Computed values

compound; case; theory; remark; result
aqueous H2O2 with F⁻ oxidizing the Ge-Ge bond of the germanium model cluster GeH2(OH)-GeH3; 3 further explicit waters, etchant at 1 mol/L, its parts already together, one-step oxidation; r2SCAN-D4/SMD//B3LYP-D4; "this method missed its lab check; ωB97M-V's barriers for Ge and SiGe are far above those from measured etch rates"; "activation free energy at 25 °C (largest rise from the reactants or any earlier minimum) 88.1 kJ/mol; log10 of the per-bond transition state theory rate in s⁻¹ at 25 °C with 1 M preformed etchant complex -2.6"
oxidation of the In–As bond in the InAs cluster model In(OH)2(H2O)-AsH2 by HO2⁻ in water; 3 further explicit waters, etchant at 1 mol/L, a second alternative to the lowest path found, multistep oxidation; LC-ωPBE-D3(BJ)/SMD//B3LYP-D4; "this method missed its lab check; the metal has fewer neighbors than in many solids, so may react far more easily than its film; the metal may hold too few waters; ωB97M-V's barriers on metals are below measured ones"; activation free energy at 25 °C (largest rise from the reactants or any earlier minimum) 152.3 kJ/mol
cleavage of the Sc–O bond by aqueous OH⁻ in the ScCl2(H2O)-OSc(OH)2(H2O) cluster model of Sc2O3; 3 further explicit waters, etchant at 1 mol/L, hydrolysis; r2SCAN-D4/SMD//B3LYP-D4; "this method missed its lab check; the metal has fewer neighbors than in many solids, so may react far more easily than its film; the metal may hold too few waters; ωB97M-V's barriers on metals are below measured ones; forms with a further bridge, which can be much lower, were left out"; "activation free energy at 25 °C (largest rise from the reactants or any earlier minimum) 43.7 kJ/mol; log10 of the pseudo-first-order Eyring rate constant per bond in s⁻¹ at 25 °C and 1 mol/L etchant 5.1"
H2F3⁻-induced Si–O scission of Si(NH2)(OH)2-OSiH3 (SiON cluster model) in water; 3 further explicit waters, etchant at 1 mol/L, associative path; ωB97M-V/SMD//B3LYP-D4; "this method missed its lab check; probably overstates the barrier, as another protonated group would leave first"; "activation free energy at 25 °C (largest rise from the reactants or any earlier minimum) 39.9 kJ/mol; log10 of the pseudo-first-order Eyring rate constant per bond in s⁻¹ at 25 °C and 1 mol/L etchant 5.8"
wet-etch step in which HF in water breaks the Ge-Si bond of the SiGe cluster model Ge(SiH3)(OH)F-SiH3; 3 further explicit waters, etchant at 1 mol/L, an alternative to the lowest path found, associative path; PBE0-D3(BJ)/SMD//B3LYP-D4; "this method missed its lab check; ωB97M-V's barriers for Ge and SiGe are far above those from measured etch rates"; activation free energy at 25 °C (largest rise from the reactants or any earlier minimum) 158.4 kJ/mol
wet-etch step in which HF in water breaks the Si-O bond of the SiO2 cluster model Si(OH)F2-OSiH3; 6 further explicit waters, etchant at 1 mol/L, associative path; PBE0-D3(BJ)/SMD//B3LYP-D4; this method missed its lab check; "activation free energy at 25 °C (largest rise from the reactants or any earlier minimum) 42.7 kJ/mol; log10 of the pseudo-first-order Eyring rate constant per bond in s⁻¹ at 25 °C and 1 mol/L etchant 5.3"
the aqueous cleavage of the Si-Si bond of SiH3-SiH3 (a cluster model of silicon) by HF; no further explicit waters, etchant at 1 mol/L, direct path with no adduct; r2SCAN-D4/SMD//B3LYP-D4; this method missed its lab check; "activation free energy at 25 °C (largest rise from the reactants or any earlier minimum) 171.3 kJ/mol; log10 of the pseudo-first-order Eyring rate constant per bond in s⁻¹ at 25 °C and 1 mol/L etchant -17.2"
Si–Si bond oxidation in SiH2(OH)-SiF3 (Si cluster model) by aqueous HO2⁻; 3 further explicit waters, etchant at 1 mol/L, an alternative to the lowest path found, multistep oxidation; ωB97M-V/SMD//B3LYP-D4; this method missed its lab check; activation free energy at 25 °C (largest rise from the reactants or any earlier minimum) 69.7 kJ/mol
aqueous H2O2 with HF oxidizing the Si-Si bond of the Si native-oxide model cluster SiH(OSiH3)(SiH3)-SiH3; 3 further explicit waters, etchant at 1 mol/L, its parts already together, an alternative to the lowest path found, one-step oxidation; PBE0-D3(BJ)/SMD//B3LYP-D4; this method missed its lab check; activation free energy at 25 °C (largest rise from the reactants or any earlier minimum) 94.1 kJ/mol
the aqueous cleavage of the Si-Ge bond of Si(OH)3-Ge(GeH3)3 (a cluster model of SiGe) by F⁻; 3 further explicit waters, etchant at 1 mol/L, associative path; LC-ωPBE-D3(BJ)/SMD//B3LYP-D4; "this method missed its lab check; ωB97M-V's barriers for Ge and SiGe are far above those from measured etch rates"; "activation free energy at 25 °C (largest rise from the reactants or any earlier minimum) 47.2 kJ/mol; log10 of the pseudo-first-order Eyring rate constant per bond in s⁻¹ at 25 °C and 1 mol/L etchant 4.5"
the aqueous cleavage of the Si-N bond of SiF3-NHSiH3 (a cluster model of silicon nitride) by acid hydrolysis with H3O⁺; 6 further explicit waters, etchant at 1 mol/L, associative path; r2SCAN-D4/SMD//B3LYP-D4; "this method missed its lab check; ωB97M-V's Si-N barriers are far below those from measured etch rates"; "activation free energy at 25 °C (largest rise from the reactants or any earlier minimum) 33.0 kJ/mol; log10 of the pseudo-first-order Eyring rate constant per bond in s⁻¹ at 25 °C and 1 mol/L etchant 7.0"
the aqueous cleavage of the Si-O bond of Si(C(CH3)3)(CH3)2-OSiH3 (a cluster model of a silylated oxide or low-k film) by F⁻; 3 further explicit waters, etchant at 1 mol/L, an alternative to the lowest path found, direct path with no adduct; ωB97M-V/SMD//B3LYP-D4; this method missed its lab check; activation free energy at 25 °C (largest rise from the reactants or any earlier minimum) 109.0 kJ/mol